Simulation summary

a-InGaO (In:Ga = 1:2), O atom (of those within 4 Å) whose 1s level changes most at interstitial H (charge -1) by HSE06 ΔSCF on r²SCAN geometries (remark: not checked against measurements; a learned potential made the glass; some sites include a lasting rearrangement of the glass; most sites probably have a lower form) → scatter (1σ) of the core-level O 1s binding-energy shift (over 8 sites) 0.57 eV
amorphous-phase In₂O₃, O atom (of those within 4 Å) whose 1s level changes most at an O vacancy holding one H (charge +1) by r²SCAN ΔSCF (remark: not checked against measurements; a learned potential made the glass; some sites include a lasting rearrangement of the glass) → scatter (1σ) of the core-level O 1s binding-energy shift (over 12 sites) 0.31 eV
a-InGaZnO₄ at a low density of 4.75 g/cm³, O atom (of those within 4 Å) whose 1s level changes most at interstitial H (charge -1) by HSE06 ΔSCF on r²SCAN geometries (remark: not checked against measurements; a learned potential made the glass; some sites aren't minima in HSE06; some sites include a lasting rearrangement of the glass; most sites probably have a lower form) → scatter (1σ) of the core-level O 1s binding-energy shift (over 32 sites) 0.49 eV
a-InZnO (In:Zn = 1:5), O atom (of those within 4 Å) whose 1s level changes most at interstitial H (charge -1) by r²SCAN ΔSCF (remark: not checked against measurements; a learned potential made the glass; most sites probably have a lower form) → scatter (1σ) of the core-level O 1s binding-energy shift (over 8 sites) 0.30 eV
non-crystalline In–Ga–Zn oxide with [In]:[Ga]:[Zn] = 2:1:1, hydroxyl's O at interstitial H (charge -1; with two electrons trapped on metals) by HSE06 ΔSCF on r²SCAN geometries (remark: a learned potential made the glass; most sites may ionize in a larger cell; some sites aren't minima in HSE06; most sites include a lasting rearrangement of the glass; most sites are probably less stable than at charge +1) → scatter (1σ) of the core-level O 1s binding-energy shift (over 27 sites) 0.60 eV